Simulation summary

crystal, space group, functional, mean atomic volume [Å³ per atom]
pyrochlore Ce2Hf2O7, -, r2SCAN+U, 14.0
Ca3PdGa3Ge2, P-62m, r²SCAN, 20.2
YNi2In4, Pnma, r²SCAN, 19.6
YAg3Al2, Cmmm, r²SCAN, 19.0
NiPt, I4/mmm, r²SCAN, 13.1
Cu7In, Fm-3m, r²SCAN, 12.7
Ti3FeCu2Al3, P-62m, r²SCAN, 14.4
Ag3RuBr6Cl2, C2/m, r2SCAN+rVV10, 25.8
Y3Ni2Al7, R-3m, r²SCAN, 17.9
MnIr3, P63/mmc, r²SCAN, 13.9
ScFe4Ga8, I4/mmm, r²SCAN, 14.4
RaSr2Se3, P-3m1, r2SCAN+rVV10, 33.2
Y2Ti4Al3N3, C2/c, r²SCAN, 14.8
K5ReO6, C2/m, r²SCAN, 16.5
MgV3O8, P21/c, r2SCAN+U, 12.4
KV2S3, Cmcm, r²SCAN, 21.4
Ag3VCl7, Cm, r2SCAN+U+rVV10, 24.4
CaCeNb2O8, I-4, r²SCAN, 12.6
Ag2Ga, Cmcm, r²SCAN, 16.9
YSc3Ga4, P4/mmm, r²SCAN, 19.7
Cs7TaAs4, Pmn21, r2SCAN+rVV10, 39.7
KUH2Cl8, P-1, r2SCAN+rVV10, 27.5
Ta5NbMo4, P4/mmm, r²SCAN, 16.9
Ca6PtTe2, P-62m, r2SCAN+rVV10, 29.6